Simulation summary

Calculations on a Ga atom (bonded to 4 O; 3.61 Å from the defect) at an O vacancy with one H 3.5 Å away (charge -1; as H on metal; the missing O was bonded to 3 In and 1 Ga; the metals nearest to the vacant site are In at 1.6 Å, In at 1.8 Å, In at 2.2 Å, Zn at 3.5 Å and Ga at 3.6 Å) in am-InGaZnO4 with HSE06 on r²SCAN geometries (remark: such values missed their lab check; a learned potential made the glass; metals trap two of the electrons, and in HSE06 such forms are almost never as stable as charge +1) yield a C_Q(⁷¹Ga) of -12.7 MHz.
With DFT-r2SCAN, we obtain for interstitial Al in amorphous BN with sp²-hybridized bonding (charge q = +1, EF − E_VBM = Eg/2, mean of the per-cell minimum-energy sites) (remark: not checked against measurements; the glass is a bond-switching model; the glass settled further in some cells) a solution energy relative to bulk Al of -2.66 eV and a solution energy relative to an isolated Al atom of -6.24 eV.
With binary-encounter-Bethe (BEB) theory on G0W0 levels//ωB97X-D3(BJ), we obtain for gaseous Cr(C6H6)(CO)3 (name: (benzene)tricarbonylchromium) (remark: not checked against measurements) an electron collisional ionisation rate coefficient in a Maxwellian plasma with kT_e = 2 eV of 1.3e-15 m³/s, an electron collisional ionisation rate coefficient in a Maxwellian plasma with kT_e = 3 eV of 7.3e-15 m³/s, an electron collisional ionisation rate coefficient in a Maxwellian plasma with kT_e = 5 eV of 3.8e-14 m³/s and an electron collisional ionisation rate coefficient in a Maxwellian plasma with kT_e = 10 eV of 1.8e-13 m³/s.
With DFT-HSE06, we obtain for germanium-site antimony neighboring a vacancy on the germanium sublattice in rutile GeO2 (charge -2, spin 1/2, about C1 symmetry, nucleus: O with 3 Ge at 1.86 to 1.92 Å, 2.56 Å from the atom with the most spin) an isotropic ¹⁷O hyperfine constant A_iso of -4.34 MHz, a ¹⁷O anisotropic hfi parameter (A∥ − a)/2 of -4.12 MHz, an oxygen-17 quadrupole coupling constant (QCC) of 7.61 MHz, a quadrupolar asymmetry parameter ηQ of 0.09, a net unpaired spin inside the atomic Voronoi polyhedron of 0.019 electrons and an atomic s spin population ρs (PAW sphere) of 0.001 electrons.
Calculations on a carbon-on-silicon antisite defect neighboring silicon-site vanadium in 4H-SiC (4H polytype, charge -1, C1 symmetry, local vibrational mode: the 5th highest of 5 found about its light atoms, mostly of atoms other than the defect's C, in a phonon gap) with DFT-r2SCAN (remark: the defect has a further local mode, which wasn't calculated) yield a fractional contribution to the mode kinetic energy from one C neighbor 1.70 Å from the defect's C of 0.30, a fraction of the mode's kinetic energy on a nearby C atom (larger contribution of 2 such atoms) of 0.16, a fractional contribution to the mode kinetic energy from one C neighbor 1.69 Å from the defect's C of 0.11, a kinetic energy distribution (KED) fraction for the C atom in the defect of 0.09 and a mode kinetic energy fraction on the smaller contributor of 2 nearby C atoms of 0.08.
With DFT-r2SCAN, we obtain for a Zn atom (bonded to 4 O; 2.49 Å from the defect) at interstitial H (charge +1; as a hydroxyl; nearest metals Zn at 2.5 Å, Ga at 2.5 Å, Zn at 2.5 Å, In at 2.7 Å and In at 2.7 Å) in amorphous indium gallium zinc oxide with an atomic ratio of In:Ga:Zn = 2:1:2 (remark: not checked against measurements; a learned potential made the glass; includes a lasting rearrangement of the glass; without the cell's charged background, about 0.2 eV higher per unit of positive charge; with the core hole its sign may differ) a Zn 1s XPS binding energy shift (initial-state approximation) referenced to the mean of all Zn sites in the defect-free film of -0.03 eV and an initial-state Zn 1s core-level shift (CLS) from the same atom's binding energy in the pristine structure of 0.29 eV.
Calculations on the inward N diffusion step at the RhAl(110) surface terminated by Al and Rh (1.3 N/nm², most stable surface site → most stable subsurface site within the top 2.15 Å) with RPBE + harmonic transition-state theory on rescaled rev-vdW-DF2 geometries and vibrations (remark: not checked against measurements) yield a log₁₀[k(200 °C)/s⁻¹] of -7.0, a log₁₀[k(300 °C)/s⁻¹] of -3.5 and a log₁₀[k(400 °C)/s⁻¹] of -1.1.
With r²SCAN + transition-state theory, we obtain for H interstitial in amorphous In-W-Zn-O (In:W:Zn = 3:1:2) (realization no. 5 of the 155-atom cell) (remark: a learned potential made the glass; the activation energy is too high, to judge by measurements on In-Ga-Zn oxides) an Ea of defect diffusion in charge state +1, 100–400 °C of 1.19 eV and an Arrhenius pre-exponential of the diffusivity as log10(D0 in cm²/s), q = +1, T = 100–400 °C of -1.9.
With binary-encounter-Bethe (BEB) theory on G0W0 levels//ωB97X-D3(BJ), we obtain for gaseous Mo(MeCp)(CO)(NO) (name: carbonyl(methylcyclopentadienyl)(nitrosyl)molybdenum) (remark: not checked against measurements) an electron collisional ionisation rate coefficient in a Maxwellian plasma with kT_e = 2 eV of 1.6e-15 m³/s, an electron collisional ionisation rate coefficient in a Maxwellian plasma with kT_e = 3 eV of 9.2e-15 m³/s, an electron collisional ionisation rate coefficient in a Maxwellian plasma with kT_e = 5 eV of 4.6e-14 m³/s and an electron collisional ionisation rate coefficient in a Maxwellian plasma with kT_e = 10 eV of 2.1e-13 m³/s.
With rev-vdW-DF2, we obtain for the band of the rock of CH3 bonded to N (the highest in wavenumber of 4 such; one mode per cell) at the reacting site after the step SiMe3(NMe2) → SiMe3* + NMe2* on pristine Au(111) slab (in-plane cell area of 1.2 nm²) (remark: such values missed their lab check in r2SCAN+rVV10; the real surface's full reconstruction is left out; the product may have lower forms) a harmonic vibrational wavenumber ν̃ of 1164 1/cm.
Calculations on Mg3 on θ-TaN(0001) terminated by a full NH layer in place of the next N (minimum-energy configuration found, non-reacted with the surface) with r²SCAN+rVV10 (remark: this method missed its lab check; rests on an intact structure that is metastable against reacting with the surface; the program warned about an electronic state; the slab's magnetism may be an artefact; an idealized termination) yield a −E_form per atom of the adsorbed cluster, relative to isolated adatoms (positive = stable) of -0.16 eV, an energy cost of splitting off one atom as an isolated adatom of -0.37 eV, a formation energy per atom relative to the bulk metal of -0.03 eV and a cluster binding energy per atom with respect to atoms in vacuum (> 0 if bound) of 1.84 eV.
Calculations on a P vacancy near the interface of pseudomorphic In0.5Ga0.5As on InP(001) (8.2 Å into the InP from interface 1, at a site bonded to 4 In) with TASK (remark: one site in one model; the same calculation in HSE06 missed its lab check) yield a U_eff = E(q+1) + E(q−1) − 2E(q) at q = 0 of -0.19 eV.
Calculations on wurtzite-structure GaN containing 4.17 at.% beryllium and 4.17 at.% germanium relative to total cations (stress-free, single Ga44Be2Ge2N48 special quasirandom structure, collective polarization reversal through the hexagonal-BN-like intermediate) with DFT-PBEsol (remark: the same calculation in r2SCAN+rVV10 missed its lab check; real films switch at far lower fields) yield an Ec,int from the path's maximum slope, forward direction of 36.7 MV/cm and an intrinsic Ec from the steepest slope of the path (backward) of 36.7 MV/cm.
Calculations on Co(iPr-amd)2 adsorbed on Co/Si-terminated CoSi(100) precovered with 20.5 Co per nm² (1.56 nm² cell, iPr-amd: N,N'-diisopropylacetamidinate) with optB88-vdW//rev-vdW-DF2 (remark: the same calculation in rev-vdW-DF2 missed its lab check on clean surfaces) yield an energy of adsorption (negative = exothermic) of -5.08 eV.
With DFT-PBEsol, we obtain for nonstoichiometric perovskite SrZrO3 missing 1 Zr and 2 O per 8-formula-unit supercell (most favorable arrangement found, cell and ions relaxed, space group P1, referred to pseudo-cubic axes a ≤ b ≤ c) (remark: not checked against measurements; the perovskite cell is partly reconstructed) a length of lattice vector a of 4.001 Å, a cell length b of 4.172 Å, a unit cell parameter c of 4.229 Å, a volume per f.u. of 70.58 Å³, a ⟨B–X–B⟩ angle (B = octahedral cation, X = bridging anion) of 153.0 ° and a maximum deviation of the cell angles from 90° of 0.7 °.
With optB88-vdW//rev-vdW-DF2, we obtain for SiH2I2 adsorbed on Si-terminated CoSi2(111) precovered with 3.4 acac per nm² (1.49 nm² cell, acac: acetylacetonate) (remark: the same calculation in rev-vdW-DF2 missed its lab check on clean surfaces; the surface itself rearranges; the layer rearranges into a lower form than its reference; the layer has a lower arrangement that the search missed) an energy of adsorption (negative = exothermic) of -0.44 eV.
Calculations on the reaction ScCp2Cl* + SiCl3* → ScCp2* + SiCl4* on Sc/Si-terminated ScSi(010) (axes c < a < b) with harmonic transition-state theory on rev-vdW-DF2 (remark: this method missed its lab check on barriers; the path's real top is probably higher; only an estimate, as no saddle converged; a reactant or product has no intact minimum) yield a lg(kf/s⁻¹) at 200 °C, site-normalised, unit coverages of -5.2, a lg(kf/s⁻¹) at 300 °C, site-normalised, unit coverages of -2.1 and a lg(kf/s⁻¹) at 400 °C, site-normalised, unit coverages of 0.0.
With DFT-PBEsol, we obtain for the band of the bend of OH bonded to three Y (the higher in wavenumber of 2 such; one mode per cell) at the reacting site after the step O-H* + MoO2Cl2 → O-MoO2Cl* + HCl on hydroxylated cubic bixbyite Y2O3(111) at a bridging OH coverage of 3.1 per nm² (in-plane cell area of 1.9 nm²) (remark: not checked against measurements; the product may have lower forms) an IR intensity per cell from the dynamic dipole normal to the surface of 1.5 km/mol.
Calculations on the oxidative addition reaction Ru(CH2CHCHCH2)(CO)2 + CH4 → RuH(CH2CHCHCH2)(CH3)(CO)2 in the gas phase with ωB97M-V//ωB97X-D3(BJ) (remark: this method missed its lab check on activation energies) yield a TS enthalpy at 298 K relative to separated reactants (singlet pathway, step 1 of 2) of 45.4 kJ mol⁻¹.
Calculations on carbon-site magnesium in Si2CN4 [#41] with DFT-r2SCAN (remark: this charge state isn't settled) yield a QTAIM charge of the Mg atom with the defect in the +3 charge state of 1.75 e, a QTAIM charge of the Mg atom with the defect in the +2 charge state of 1.75 e, a QTAIM charge of the Mg atom with the defect in the +1 charge state of 1.75 e, a QTAIM charge of the Mg atom with the defect in the -1 charge state of 1.72 e and a QTAIM charge of the Mg atom with the defect in the -2 charge state of 1.70 e.
With DFT-PBEsol, we obtain for a single Al adatom at a B step (with a triangular microfacet), with Ag in every second site of its edge, of Al(111) (remark: the adatom is metastable, as it's lower once it enters or rearranges the surface; the added element's arrangement is assumed) an adatom energy at the step bottom relative to the terrace of -0.659 eV.
Calculations on oxygen-site fluorine neighboring hafnium-site titanium in HfSiO4 [#141] (ground-state configuration in each charge state) with DD-r²SCAN (remark: not checked against measurements) yield a relaxation volume ΔV_rel of the -1 charge state, Fermi energy at the valence band edge of 5.8 Å³ and a V_rel (q = -1, EF = CBM) of 1.9 Å³.
With BEEF-vdW on rescaled rev-vdW-DF2 geometries, we obtain for Al/Ru-terminated RuAl(110) with one Ru atom 2.1 Å below the surface replaced by Sb (remark: the same calculation in rev-vdW-DF2 missed its lab check on pure metals) a substitution energy E_sub with SbH3 gas minus 3/2 H2 as the Sb reservoir and solid Ru as the Ru reservoir of -0.12 eV and an E_segr from a like site at 4.2 Å depth to this site (negative if exothermic) of -0.56 eV.
Calculations on Zr-site Fe in free-standing 1T-ZrS2 single layer with rev-vdW-DF2 (remark: one charge is never the lowest in HSE06 (negative U); such values missed their lab check) yield a (0/+) donor level above the valence band of 0.27 eV, a donor ionization energy (0/+) of 0.87 eV, an absolute (+1/0) transition level (vacuum level = 0) of -6.33 eV, an acceptor ionization energy (-/0) of 0.70 eV, a (-/0) acceptor level below the conduction band of 0.44 eV and an absolute (0/-1) transition level (vacuum level = 0) of -5.90 eV.